- Al2SiO5 [Imm2, orthorhombic]: r2SCAN meta-GGA ε∞ (r2SCAN) 2.90
- ScNbO4 [P21212, orthorhombic]: r2SCAN meta-GGA ε∞ (r2SCAN) 5.40